First-principles data

- lone platinum atom on a free-standing one-layer 1T-HfSe₂ membrane with one missing Se atom in the top face: r²SCAN+rVV10 (remark: not checked against measurements; leaving the opening costs more) barrier to pass through the sheet from where it lands (from above) 2.11 eV, barrier to pass through the sheet from where it lands (from below) 0.44 eV
- a parallel bilayer of H-MoTe2 in AbA BcB stacking, at +1% biaxial strain, sites lettered from the bottom, anions in capitals: rev-vdW-DF2 with spin-orbit coupling (remark: not checked against measurements) splitting of the top two valence bands at K 76 meV, mean electrostatic potential at the upper layer's atoms minus the lower's -60.9 mV
- hydroxylated (1̄11) surface of monoclinic HfO₂ with 2.3 terminal and 2.3 bridging OH groups per nm², C atom (in C4H12HfN2; bonded to 3 H and N; one of 4 alike) of the adsorbed product of the step O-H* + O-Hf(NMe2)3* → (O)2Hf(NMe2)2* + HNMe2 (earlier: Hf(NMe2)4 binds at O-H and loses NMe2 as HNMe2), surface concentration Γ = 0.76 nm⁻²: PBEsol ΔSCF on r²SCAN+rVV10 geometries (remark: its lab check passed, but had no case like this; the product may have lower forms) core-level C 1s binding energy (from the vacuum level of the adsorbate-free surface, calibrated to one measured line) 290.42 eV
- IGZO (space group P2/m, monoclinic), W incorporated on the Ga sublattice, Ga and Zn ordered in rows, charge +3, atom: O with 1 W at 1.79 Å and 2 Zn at 2.11 Å, 1.8 Å from the defect: r²SCAN ΔSCF (remark: such values missed their lab check) core-level O 1s binding-energy shift (relative to the same site in the perfect crystal) 2.46 eV, core-level O 1s binding-energy shift (relative to the mean over O's sites in the perfect crystal) 2.53 eV, initial-state part of the O 1s shift (relative to the same site in the perfect crystal) 2.77 eV, final-state (screening) part of the O 1s shift (relative to the same site in the perfect crystal) -0.31 eV
- θ-aluminium oxide, Al vacancy complexed with the O vacancy, charge +2, spin 3/2, on the Al site with 4 O at a mean 1.77 Å and the O site with 3 Al at a mean 1.83 Å, about Cs symmetry, nucleus: Al with 4 O at 1.76 to 1.79 Å, 5.98 Å from the atom with the most spin, mean of 2 alike: DD-PBE0 on HSE06 geometries (remark: the ground state is unsure) quadrupole coupling eQVzz/h of ²⁷Al -7.24 MHz, net spin on the atom (in its Voronoi cell) -0.004 electrons
- titanium trialuminide (space group I4/mmm, tetragonal), vacancy-mediated migration of La, substituting for Al, as a complex with a vacant Al site: optB86b-vdW on r²SCAN geometries (remark: not checked against measurements) solute-vacancy binding energy (positive if they attract) 1.26 eV
- loss of one H from BHOC(CF₃)(CHC(CF₃)(O))* to form BOC(CF₃)(CHC(CF₃)(O))* and H* on rhodium (211): rev-vdW-DF2 (remark: this method missed its lab check) activation barrier from the adsorbed reactant 0.10 eV
- surface reaction CCN(ads) → CN(ads) + C(ads) on Ru/Si-terminated, CsCl-structured RuSi(110): rev-vdW-DF2 (remark: not checked against measurements) reaction energy (each species adsorbed separately) 0.26 eV
- Y-doped rutile TiO₂ with 2 Y replacing Ti and 1 O vacancy per 8 formula units, lowest arrangement found, (110) film clamped to the lattice of SnO2, space group Imm2, the ideal rutile cell's axes a ≤ b: r²SCAN+rVV10 (remark: not checked against measurements; for one orientation of the dopants; undoped rutile TiO2 comes out much too soft; includes local shifts around the defects) mean polar displacement of Ti along a 0.082 Å, mean polar displacement of Ti along b 0.082 Å, mean polar displacement of Ti along c 0.000 Å, ionic polarization from formal charges 11.4 μC/cm²
- Si dangling bond with three Si back-bonds in the near-interface region of Si(001) covered by SiO₂, 0.7 Å into the Si from interface 2, total charge +1, reaction: Si-H + H in a bond of the channel → bare Si + H2: HSE06 (remark: one path at one site in one model; an end point may not be fully relaxed; this method missed its lab check) reverse barrier 0.32 eV
- Mo(110) with its terrace covered by 0.9 O per nm², etch step *MoO + *O → MoO2(g) (the Mo is an adatom, and takes O from the terrace), A = 1.12 nm² per surface cell: r²SCAN+rVV10 (remark: not checked against measurements; a higher saddle may lie on the way; other bonds change too) activation barrier 0.52 eV, reverse barrier (from the adsorbed products) 0.40 eV
- cleavage of free SbFCl₂⁺ into SbCl₂ and F with the charge retained on the F fragment: ωB97M-V//ωB97X-D3(BJ) (remark: not checked against measurements) dissociation energy at 0 K 11.29 eV
- pristine NiSi(010) in the Pnma setting with b as the smallest lattice parameter, C atom (bonded to 3 H and C) of intact adsorbed Pt(MeCp)Me3, surface concentration Γ = 0.89 nm⁻²: r²SCAN on r²SCAN+rVV10 geometries (remark: the thin slab distorts; the surface is metastable, as it has a lower form; partly dissociated, with a bond stretched by over 18%; at best metastable, as a reacted form is lower; a charge-transfer final state, so the main line may lie higher) Bader charge of C (with the core hole, counting its charge) -1.14 e, adsorbate's gain of Bader electrons with the core hole (which overstates the charge transfer) 0.51
- antipolar orthorhombic (Pbca) ZrO2, clamped to the polar phase's (111) plane at -3% biaxial strain, in its own lowest orientation: HSE06 on r²SCAN+rVV10 geometries (remark: not checked against measurements) energy relative to the polar Pca21 film -17.7 meV per formula unit
- Si–C bond cleavage in the SiC or SiCO cluster model Si(OH)₃-CH₂SiH₃ by F⁻ in aqueous solution, with 6 extra explicit water molecules and 1 M etchant, via an associative route: ωB97M-V/C-PCM//B3LYP-D4 (remark: this method missed its lab check) Gibbs energy barrier at 25 °C (largest rise from the reactants or any minimum reached first) 132.3 kJ/mol, log10 of the Eyring rate per bond in s⁻¹ (25 °C, 1 mol/L of etchant) -10.4
- ruthenium metal (space group P6₃/mmc, hexagonal), Fᵢ migration, along [001], the fastest diffusion direction: r²SCAN+rVV10 + harmonic transition-state theory on rescaled r²SCAN geometries and vibrations (remark: not checked against measurements; most of the impurity would be trapped at vacancies, so a measured diffusivity would be lower; reaching this path from the most stable site may cost more) log10 of the diffusivity in m²/s (100 °C) -14.1, log10 of the diffusivity in m²/s (400 °C) -10.8, log10 of the diffusivity in m²/s (800 °C) -9.2, activation energy of diffusion (Arrhenius slope at 400 °C) 0.55 eV, log10 of the diffusion prefactor D0 in m²/s (400 °C) -6.7
- solid Zn(Me)2, molecular solid crystallizing in P21/c, primitive cell containing 4 formula units: rev-vdW-DF2 (remark: this method missed its lab check on differences between like compounds; probably too high, as the crystal has no thermal expansion or disorder) sublimation entropy at 298 K and 1 bar 148 J/(mol K)
- otherwise H-covered Si(001)-2×1, reaction SnCl4(g) → SnCl3* + Cl* (dissociative adsorption) at the two atoms of one dimer (bare Si and bare Si), 2.36 nm² cell: HSE06-D3(BJ)//r²SCAN+rVV10 (remark: not checked against measurements) reaction energy (from the separated reactants to the product) -3.63 eV
- V_O filled by one H in amorphous Ga-Zn-O, Ga:Zn = 5:1, site-averaged, EF at the CBM, relative to ½O₂ and ½H₂: HISS (remark: a learned potential made the glass; not checked against measurements) formation energy (charge +1) 4.74 eV, formation energy (charge -1) 4.31 eV
- alpha-quartz silicon dioxide, Sc incorporated on the Si sublattice, charge 0, spin 1/2, about C1 symmetry, nucleus: Si with 4 O at 1.60 to 1.63 Å, 4.17 Å from the atom with the most spin: PBEsol on HSE06 geometries (remark: HSE06, which gave the structure, may spread the hole too far; the isotropic part lacks core polarization) isotropic ²⁹Si hyperfine coupling a 0.94 MHz, axial ²⁹Si hyperfine coupling b (A∥ = a + 2b) -0.13 MHz
- a-InGaZnO (In:Ga:Zn = 4:1:1), O atom (bonded to 4 In at 2.10 to 2.26 Å), defect-free quenched configuration #2: r²SCAN with semicore states (remark: such values missed their lab check; a learned potential made the glass) quadrupole coupling C_Q of ¹⁷O 2.99 MHz
- clean p(2×2)-reconstructed Ge(100) surface with asymmetric (buckled) dimers after uptake of 3.1 HCl/nm², removal of one surface atom as GeCl(g), A = 1.28 nm² per surface cell: r²SCAN+rVV10 (remark: not checked against measurements; an upper bound) removal energy (at the easiest site found, with any ligands taken from the surface) 5.08 eV
- NH₂/NH-terminated amorphous Si₃N₄ (4.3 NH₂/nm², 4.3 NH/nm²), (cyclopentadienyl)tris(dimethylamido)hafnium adsorbed on a full inhibitor layer of butylamine (bound by BuNH2 → C4H11N*; 1.7 per nm²), slab cell with a surface area of 1.16 nm²: transition-state theory on HSE06-D3(BJ)//r²SCAN+rVV10 (remark: not checked against measurements; one patch of a glass that a learned potential made; the slab has a lower form; with estimated vibrations) Arrhenius activation energy of molecular desorption (250 °C) 0.98 eV, log10 of the rate constant of molecular desorption in s⁻¹ (150 °C) 7.4, log10 of the rate constant of molecular desorption in s⁻¹ (250 °C) 9.6, log10 of the rate constant of molecular desorption in s⁻¹ (350 °C) 11.1
- gas-phase reaction RuCpEt(CO)2 + H2O → RuEt(OH)(CO)2 + CpH: PBE0-D3(BJ) magnitude of the transition state's imaginary frequency 552 cm-1, O-H distance in the transition state (breaking bond) 1.451 Å, Ru-C distance in the transition state (breaking bond) 3.153 Å, C-H distance in the transition state (forming bond) 1.218 Å, Ru-O distance in the transition state (forming bond) 2.049 Å
- a shorted capacitor of polar (Pca21) Hf0.5Zr0.5O2 (111) between Ru(0001) electrodes, 6 cation planes thick, ordered alloy, hcp Ru strained to fit the film, abrupt single-domain model, polarization counted from cubic fluorite, polarized from bottom to top, with one O vacancy just above cation plane 4 from the bottom (by its place in the cubic fluorite), on a site that is threefold in the bulk, one per 45 Å², neutral cell: PBEsol with a finer k-mesh on r²SCAN+rVV10 geometries (remark: not checked against measurements; an energy is sensitive to spin) vacancy formation energy (relative to O2 at 0 K, uncorrected) 6.05 eV
- the transition state in the aqueous cleavage of the Zr-N bond of Zr(OH)3-NH2 (a cluster model of the oxidised surface of a nitride of Zr) by OH⁻, 3 further explicit waters, etchant at 1 mol/L, hydrolysis; at this point: Zr-N breaks: B3LYP-D4/C-PCM Zr-N distance (bond to the leaving group) 3.063 Å, magnitude of the imaginary frequency 109 cm-1
- W(110) (clean surface), reaction Si2Cl6 → Si(SiCl3)Cl2* + Cl* at a full inhibitor layer of aniline (bound by aniline → C6H6N* + ½ H2; 2.0 per nm²), slab cell with a surface area of 1.48 nm²: optB88-vdW//r²SCAN+rVV10 (remark: not checked against measurements; other bonds change too) reaction energy (from the separated reactants to the adsorbed products) -2.17 eV
- N_O in amorphous In-Ga oxide (In:Ga = 3:1), 0 charge state, N coordinated to three In atoms at 2.18, 2.22 and 2.28 Å: r²SCAN (remark: a learned potential made the glass) Bader charge of that N -1.15 e
- reaction of HF₂⁻ with the SiGe oxide model cluster Ge(OH)₂F-OSiH₃ in water that breaks the Ge–O bond, 3 additional explicit water molecules, 1 M etchant, associative pathway, not the lowest path found: ωB97M-V/SMD//B3LYP-D4 (remark: this method missed its lab check) Gibbs energy barrier at 25 °C (largest rise from the reactants or any minimum reached first) 31.4 kJ/mol
- the gas-phase silylation Ir(CH2CHCHCH2)Cp + SiH4 → Ir(CH2CHCHCH2)(SiH3) + CpH: ωB97X-D3(BJ) Ir-C distance (reacting bond in the first reactant) 2.19 Å, Ir-C Mayer bond order (reacting bond in the first reactant) 2.16, Hirshfeld charge on the Ir in the first reactant 0.15 e, H-Si distance (reacting bond in the second reactant) 1.48 Å, H-Si Mayer bond order (reacting bond in the second reactant) 0.96
- 4H-SiC (space group P63mc), P on Si's site next to interstitial C, 4H polytype, charge -1, C1 but nearly Cs symmetry, local vibrational mode: the 2nd highest of 3, shared by the defect's C and P: HSE06 at r²SCAN's lattice harmonic wavenumber 1062 cm-1
- sinoite (disilicon dinitride oxide), Ge incorporated on the Si sublattice, at the chemical-potential limit giving the lowest formation energy, Δμ(Ge) = 0 eV, Δμ(Si) = -1.69 eV (elemental references): r²SCAN with HSE06 band edges (remark: an unsure finite-size correction; not checked against measurements) formation energy with Fermi level at valence band top (charge -3) 18.77 eV, formation energy with Fermi level at valence band top (charge -4) 25.55 eV